Ge dangling bond backed by two Ge and one O, with the dangling-bond Ge swapped for As, near the GeO2 interface on Ge(001), 0.8 Å into the Ge from interface 1 by HSE06 (remark: one site in one model; not checked against measurements) => passivation reaction energy (negative if exothermic) exchanging atoms with grey As and Ge (Fermi level at mid-gap of Ge) -0.41 eV